F2(HO)Si-OCOF fragmentation with release of CO2; B3LYP-D4 (PySCF); activation energy: 0.843 eV; E_rxn: -1.017 eV